* SrBr2 (P42/mnm), (110) surface plane: r²SCAN specific surface energy 0.2 J m-2
* NbV3Cr4Al4 (P-3m1), (10-12) surface: r²SCAN specific surface energy 2.2 J m-2